First-principles data

stack of two antiparallel PtSe2 monolayers slipping from the AbC AcB to the AbC BaC stacking sequence, vertical pressure P_z = 1 GPa, site labels in bottom-up order, uppercase anions by rev-vdW-DF2 (remark: not checked against measurements; sensitive to the choice of valence shells) => shear domain wall energy (Frenkel-Kontorova model) 1.064 eV/nm, γ_DW (tensile, Frenkel-Kontorova) 1.771 eV/nm, domain wall width w_tensile (FK model) 3.87 nm
a parallel bilayer of MoS2 sliding from AbA BcB to AbA CaC stacking, under a vertical pressure of 0.5 GPa, sites lettered from the bottom, anions in capitals by r²SCAN+rVV10 (remark: not checked against measurements) => shear domain wall energy (Frenkel-Kontorova model) 1.001 eV/nm, γ_DW (tensile, Frenkel-Kontorova) 1.633 eV/nm, domain wall width w_tensile (FK model) 6.17 nm
bilayer H-MoTe2 at 0° twist with one layer sliding from the AbA BcB to the AbA CaC configuration, vertical pressure P_z = 8 GPa, site labels in bottom-up order, uppercase anions by optB86b-vdW (remark: not checked against measurements; sensitive to the choice of valence shells) => shear domain wall energy (Frenkel-Kontorova model) 1.847 eV/nm, γ_DW (tensile, Frenkel-Kontorova) 2.959 eV/nm, domain wall width w_tensile (FK model) 2.56 nm
stack of two antiparallel SnS2 monolayers slipping from the AbC AcB to the AbC BaC stacking sequence, biaxial strain ε = -2%, site order: bottom to top, uppercase = anion by r²SCAN+rVV10 (remark: not checked against measurements) => shear domain wall energy (Frenkel-Kontorova model) 0.737 eV/nm, γ_DW (tensile, Frenkel-Kontorova) 1.214 eV/nm, domain wall width w_tensile (FK model) 6.97 nm
parallel-stacked bilayer WSe2 along the AbA BcB → AbA CaC sliding path, biaxial strain ε = +4%, site order: bottom to top, uppercase = anion by DFT (LDA) (remark: not checked against measurements) => shear domain wall energy (Frenkel-Kontorova model) 0.988 eV/nm, γ_DW (tensile, Frenkel-Kontorova) 1.553 eV/nm, domain wall width w_tensile (FK model) 5.11 nm
bilayer of α-In2Se3-type In2S3 (fourfold side up) on α-In2Se3-type In2S3 (fourfold side down) sliding from AbBcA BaCcB to AbBcA CbAaC stacking, sites labeled bottom to top, uppercase for anions and lowercase for cations by r²SCAN+rVV10 (remark: not checked against measurements; a layer's own planes slip at some shifts, so it may keep its form only by symmetry) => shear domain wall energy (Frenkel-Kontorova model) 0.766 eV/nm, γ_DW (tensile, Frenkel-Kontorova) 1.371 eV/nm, domain wall width w_tensile (FK model) 6.40 nm
stack of two antiparallel HfS2 monolayers slipping from the AbC AcB to the AbC BaC stacking sequence, biaxial strain ε = +4%, site order: bottom to top, uppercase = anion by rev-vdW-DF2 (remark: not checked against measurements; sensitive to the choice of valence shells) => shear domain wall energy (Frenkel-Kontorova model) 0.642 eV/nm, γ_DW (tensile, Frenkel-Kontorova) 0.954 eV/nm, domain wall width w_tensile (FK model) 6.78 nm
an antiparallel bilayer of PtS2 sliding from AbC AcB to AbC BaC stacking, under a vertical pressure of 8 GPa, sites lettered from the bottom, anions in capitals by DFT (LDA) (remark: not checked against measurements) => shear domain wall energy (Frenkel-Kontorova model) 1.691 eV/nm, γ_DW (tensile, Frenkel-Kontorova) 2.813 eV/nm, domain wall width w_tensile (FK model) 2.70 nm